Computed values

[r²SCAN with HSE06 band edges] trigonal MgGeTeO6 (P-31c), Mg_Ge: emission width at 300 K (electron capture at charge -1) = 0.73 eV
[DFT-r2SCAN] LaTiCrAl20 (Fd-3m), random alloy: mean nearest neighbour distances (Ti–Al) = 2.70 Å, mean nearest neighbour distances (Cr–Al) = 2.67 Å
[r²SCAN with HSE06 band edges] TeO3 (R-3c), Ni on Te's site: transition level above valence band (+3/+1) = 1.09 eV, transition level below conduction band (+3/+1) = 1.84 eV, transition level above valence band (+1/0) = 1.17 eV, transition level below conduction band (+1/0) = 1.76 eV, transition level above valence band (0/-1) = 1.49 eV, transition level below conduction band (0/-1) = 1.44 eV
[DFT-r2SCAN] (10-11) hexagonal La7Pt3 surface (P6_3mc), La (out of 3 La) termination above La3Pt2: work function = 2.6 eV
[DFT-r2SCAN] trirutile zinc tantalate, V_Zn^{0}, Zn-rich limit: formation energy = 6.1 eV
[DFT-r2SCAN] rhombohedral SrRuO3 (SRO) (R-3c), single copper impurity atom (remark: it replaces Ru; with a chemical potential of -1.2 eV for the replaced atom): heat of solution from its element = -0.57 eV
[DFT-HSE06] (100) orthorhombic Mg3Sn2O7 surface (Cmc2_1), O termination above Mg, from the bulk band edges: ionization energy = 7.8 eV
[r²SCAN+U] (01-12) huntite-type terbium iron borate surface, O termination above FeBO (out of TbFeB2O2), O and O, from the bulk band edges (remark: 4f levels left out): electron affinity = 4.4 eV